Simulation summary

1. a-Al$_2$O$_3$ functionalized with OH at 7.2 groups/nm², surface O atom (bonded to 3 Al; 3.3 Å below the adsorbate-free surface's top heavy atom) beside intact adsorbed CF2, adsorbate coverage of 0.90 per nm²: r²SCAN+rVV10 (remark: one small patch, and a learned potential made the glass; the surface is metastable, as it has a lower form; at best metastable, as a reacted form is lower; a bond of the surface opens) min. O-Al bond distance 1.76 Å, O-Al bond length (max) 2.07 Å